Simulation summary

CdSrSbF (P4/nmm, tetragonal) by r²SCAN+rVV10 -> modulus of rigidity 24 GPa, Young's modulus E 63 GPa
trigonal magnesium bromide (0001)/cubic KHgF3(100) stack by r²SCAN+rVV10 with HSE06 band edges -> valence-band offset (MgBr2 minus KHgF3) -2.00 eV, conduction-band offset (MgBr2 minus KHgF3) 1.29 eV
Ta2WZn intermetallic (Fm-3m, cubic) by r2SCAN -> volume per atom 17 Å³/atom
titanium dioxide (112) [I4_1/amd]/β-In2S3(001) stack by r²SCAN+rVV10 -> work of separation per unit area 0.671 J m-2, d_min (film–substrate) 2.20 Å, interface dipole Δ 0.195 eV
α-Al(111)/orthorhombic rhodium(III) oxide (001) stack by r²SCAN+rVV10 -> d_min (film–substrate) 1.77 Å, interface dipole Δ -1.79 eV
tantalum cobalt boride (Ta3CoB5) (P-62c, hexagonal) by r2SCAN -> ΔEf -0.7 eV atom⁻¹
cubic potassium bromide (100)/enargite-type copper selenophosphate (110) stack by r²SCAN+rVV10 -> work of separation per unit area 0.201 J m-2, d_min (film–substrate) 3.33 Å, interface dipole Δ -0.165 eV
anti-ThCr2Si2-type La2BiO2(103)/cubic gallium arsenide (110) stack by r²SCAN+rVV10 -> d_min (film–substrate) 1.95 Å, interface dipole Δ -1.22 eV
α-MoB(001)/cubic potassium chloride (100) interface by r²SCAN+rVV10 with HSE06 band edges (remark: this method failed a lab check: a barrier's change between two metals on one substrate) -> φBn 2.03 eV, φBp 4.56 eV
zinc-blende beryllium telluride (111)B/trigonal CaZn2P2(0001) stack by r²SCAN+rVV10 -> work of separation per unit area 1.03 J m-2, d_min (film–substrate) 2.06 Å, interface dipole Δ -0.308 eV
α-Ga(001)/cubic carbon(111) stack by r²SCAN+rVV10 -> d_min (film–substrate) 2.01 Å
fcc copper(100)/scheelite calcium tungstate (001) interface, lattice match 2 by r²SCAN+rVV10 with HSE06 band edges (remark: this method failed a lab check: a barrier's change between two metals on one substrate) -> φBn 0.832 eV, φBp 4.75 eV